Computed values

orthorhombic MgCd2SSe2 in Cmc21, (100) surface plane, slab thickness = 18.9 Å | BEEF-vdW | electron affinity χ 4.54 eV
rhombohedral ordered Cd0.875Hg0.125S0.875Se0.125 in R3m, neutral interstitial sulfur, supercell size: 48 atoms | HSE06 | maximum displacement of a host atom from its unrelaxed position 0.972 Å
trigonal NbMo3S2Se6 in P3m1, neutral vacant molybdenum site (site 3 of 3), supercell size: 36 atoms | GFN1-xTB (tight binding) (remark: doubtful: it relaxed to a cell whose proportions differ from the given one's by over 8%) | electronic density of states near the Fermi level (within about 0.4 eV) 0.607 states/eV per atom
orthorhombic MgHf2O5 in Cmcm, (001) surface plane, slab thickness = 5.2 Å | HSE06@PBE | calculated lowest direct band-gap energy E_dir 5.229 eV
tetragonal Ba3In2O4S2 in I4/mmm | SevenNet-0 (machine-learned potential) | C44 16.13 GPa | isotropic Poisson ratio (VRH) 0.323 | longitudinal wave velocity of the polycrystalline aggregate 4.373 km/s | transverse wave speed cT in a polycrystalline solid 2.237 km/s | Debye temperature from elastic wave velocities 271.6 K
tetragonal NiGe4 in P4/nbm, (101) surface plane, slab thickness = 5.7 Å | PBEsol | work function φ 4.51 eV
XA-type Mn2CoGa, ruthenium on the cobalt site, sublattice concentration 1/8 | PET-OMat-S (machine-learned potential) | energy of substitution 0.19 eV
B5PAs2Sb2 in Imm2, (010) surface, 5.2 Å film | r2SCAN | specific surface energy 1.42 J/m2
tetragonal TiNiCo2Al10 in I4/mmm | MACE-MPA-0 (machine-learned potential) | Debye temperature from elastic wave velocities 507.7 K
Ba2Sr2Zn, (001)-oriented film, thickness ≈ 13 Å, indices referred to the ordered cell, La substituted for the outermost Sr | PBEsol+U+SOC | electronic density of states near the Fermi level (within about 0.2 eV) 2.010 states/eV per atom
tetragonal Ca2Pd3AgAs4 in P-4m2, gold on the silver site, sublattice concentration 1/4 | r2SCAN | electronic density of states near the Fermi level (within about 0.4 eV) 0.339 states/eV per atom
V3MnRe2Co3Pt3 in P-1 | r2SCAN (remark: doubtful) | volumetric mass density 13.88 g/cm^3 | average nearest-neighbor distance 2.621 Å | length of lattice vector a 5.293 Å | b-axis lattice constant 5.310 Å | length of lattice vector c 6.535 Å | average distance d_avg from Mn to the 12 nearest atoms 2.676 Å
B2 MnPd in Pm-3m, vanadium on the manganese site, sublattice concentration 1/16 | r2SCAN (remark: not the ground state) | highest spin moment of any atom 4.270 μ_B
FrAuCl3 in I4/mmm | HSE06 | calculated largest spacing between adjacent energy levels near the Fermi level 1.986 eV | calculated HOMO-LUMO energy gap ΔEHL 1.522 eV
tetragonal SrCu3O4 in P4/mmm, neutral copper on the strontium site, supercell size: 32 atoms | r2SCAN (remark: doubtful: the cells may be in different spin or electronic states, so their differences needn't come from the stated change) | electronic density of states near the Fermi level (within about 0.4 eV) 0.182 states/eV per atom | electron spin polarization in an energy window around EF 23.91 % | total magnetic moment per cell 4.769 μ_B | highest spin moment of any atom 0.624 μ_B
D024 TiPd3 in P63/mmc, magnesium on the titanium site (site 2 of 2), sublattice concentration 1/12 | r2SCAN (remark: doubtful) | energy of substitution -0.21 eV
ZnAlPS, (11-20)-oriented film, ~13 Å thick, indexed on the ordered crystal's axes | optB86b-vdW | calculated lowest direct band-gap energy E_dir 2.056 eV
orthorhombic TlMnCl3 in Pnma, (001) surface plane, slab thickness = 14.4 Å | HSE12s | magnetic moment 1.00 Bohr magnetons per atom
orthorhombic Ir5Rh in Amm2, palladium on the rhodium site, sublattice concentration 1/6 | PBEsol | energy of substitution 0.44 eV
tetragonal PtIn5 in I4/mcm, (100) surface plane, slab thickness = 7.0 Å | PBEsol | work function φ 4.09 eV
HfTiMoNi, (110)-oriented film, thickness ≈ 9 Å, Co substituted for the outermost Ni | r2SCAN (remark: doubtful) | electronic density of states near the Fermi level (within about 0.2 eV) 0.744 states/eV per atom | electron spin polarization in an energy window around EF -12.11 % | highest spin moment of any atom 1.327 μ_B
PdAl in P213, V substituting for Pd, 6.25% V | optB88-vdW | electronic density of states near the Fermi level (within about 0.4 eV) 0.310 states/eV per atom | electron spin polarization in an energy window around EF 13.88 % | total magnetic moment per cell 2.641 μ_B | highest spin moment of any atom 2.013 μ_B
tetragonal RuPd2NiGe2 in P42/nmc | r2SCAN | volume per atom 14.4 Å^3/atom
trigonal LiTlZnSe2 in P3m1 | LAK (remark: doubtful: it includes the strain energy of another functional's geometry) | enthalpy of formation -0.89 eV per atom
Pb4CdTe5, (100)-oriented film, approximately 8 Å thick, {322} in cubic notation, with selenium replacing the outermost tellurium | PBEsol | VBM depth below vacuum 4.61 eV
ordered Hf0.5Zr0.5Ag, (110)-oriented film, thickness ≈ 7 Å | PBEsol | work function φ 4.20 eV
rhombohedral BaOsF6 in R-3m, (11-20) surface plane, slab thickness = 3.8 Å | HISS | highest spin moment of any atom 1.280 μ_B
rhombohedral Co3Cu2Al2 in R3m | EAM (force field) (remark: without LO-TO splitting) | highest phonon wavenumber at q = 0 (without LO–TO splitting) 298 1/cm
tetragonal RbNbAsO5Cl in P4/nmm, neutral vacant oxygen site (1-fold site), supercell size: 36 atoms | DD-r2SCANH (remark: doubtful) | calculated largest spacing between adjacent energy levels near the Fermi level 3.709 eV
orthorhombic LaCu2Sb2Se2O4 in Fmmm | r2SCAN+rVV10 | length of lattice vector a 5.435 Å | b-axis lattice constant 5.437 Å | length of lattice vector c 24.72 Å
BaHfS3 in R-3c | PBEsol | lowest zone-center optical phonon frequency (negative if imaginary) -27.66 1/cm
monoclinic MgBi2 in C2/m | MACE-MPA-0 (machine-learned potential) (remark: doubtful: it relaxed to a cell whose proportions differ from the given one's by over 8%) | enthalpy of formation -0.06 eV per atom